| formula | space group | functional | remark | ΔE$_f$ [eV per atom] |
|---|---|---|---|---|
| Ag6BiPS6 | R3 | DFT (PBEsol) | - | -0.12 |
| Mn$_3$Se$_2$Te$_4$Zn$_3$ | P3m1, No. 156 | DFT (PBEsol) | - | -0.17 |
| Mg$_4$SSe$_3$ | P$\bar{4}$3m, No. 215 | hybrid DFT (HSE06) | doubtful: it includes the strain energy of another functional's geometry | -1.44 |
| Al$_2$S$_5$SeZn$_3$ | R3, No. 146 | DFT (PBEsol) | - | -0.90 |
| titanium iron cobalt germanide (TiFeCoGe) | F$\bar{4}$3m, No. 216 | DFT-LDA | - | -0.59 |
| Bi$_3$SbSe$_3$ | P2$_1$/m, No. 11 | hybrid DFT (HSE06) | - | -0.23 |
| As$_3$La$_2$Pd$_4$Sb | P$\bar{4}$m2, No. 115 | DFT (PBEsol) | - | -0.93 |
| Ti3MoCo2 | P-3m1 | MS-PBEl | doubtful: it includes the strain energy of another functional's geometry | -0.35 |
| Sc-Ni-Li-Al compound ScNiLiAl | F$\bar{4}$3m, No. 216 | DFT (PBEsol) | - | -0.45 |
| Rh-Pt compound Rh$_2$Pt$_7$ | Fmmm, No. 69 | DFT-LDA | doubtful: it includes the strain energy of another functional's geometry | 0.00 |
| BeSnGe2As4 | I-42m | PET-MAD-S 1.6 (machine-learned potential) | - | 0.03 |
| Mn-Fe-Al compound Mn$_2$Fe$_2$Al$_7$ | C2/m, No. 12 | PET-OMat-S (machine-learned potential) | - | -0.28 |